r2SCAN+rVV10 predicts that C16H36N4NiO4P2S4 (P-1) has a shortest N–H bond length of 1.01 Å, a shortest H–C bond length of 1.09 Å, a shortest N–C bond length of 1.31 Å, a shortest C–O bond length of 1.47 Å, a shortest P–O bond length of 1.57 Å and a shortest C–S bond length of 1.76 Å.